DFT results

[SevenNet-l3i5 (machine-learned potential)] Al2 Ge1 Li2 O6 (space group C2/m): wavenumber of the lowest-lying optical phonon at the Brillouin zone centre (negative if imaginary) = 169.7 cm^-1
[HSE] Ta2CrMn (space group Fm-3m): wavenumber of the lowest-lying optical phonon at the Brillouin zone centre (negative if imaginary) = 175.6 cm^-1
[HSE06+D3(BJ)] C5H4N2O2 (space group P2_1/m), pressure: 3 GPa: wavenumber of the lowest-lying optical phonon at the Brillouin zone centre (negative if imaginary) = 56.97 cm^-1
[SevenNet-0 (machine-learned potential)] Ag7 Pb1 (space group Fm-3m): wavenumber of the lowest-lying optical phonon at the Brillouin zone centre (negative if imaginary) = 46.43 cm^-1
[MACE-MPA-0 (machine-learned potential)] Cu1 Ga1 Ni1 Pt1 (space group P4/nmm): wavenumber of the lowest-lying optical phonon at the Brillouin zone centre (negative if imaginary) = 74.67 cm^-1
[GGA-PBEsol] hexagonal La2O3 (space group P-3m1), -1% (11-20) biaxial strain: wavenumber of the lowest-lying optical phonon at the Brillouin zone centre (negative if imaginary) = 105.7 cm^-1, average electronic part of the relative permittivity = 4.896, long-wavelength refractive index n∞ averaged over polarisation directions = 2.213 [measured: unstrained La2O3 (P-3m1): electronic permittivity 4 (from refractive index squared), refractive index 2.03 (at 589 nm, only one index listed)]
[GGA-PBEsol] Al1 Ru4 Ti5 (space group P4/mmm): wavenumber of the lowest-lying optical phonon at the Brillouin zone centre (negative if imaginary) = 73.28 cm^-1
[GGA-PBEsol] Ir1 Sn8 (space group P-62m): wavenumber of the lowest-lying optical phonon at the Brillouin zone centre (negative if imaginary) = 33.21 cm^-1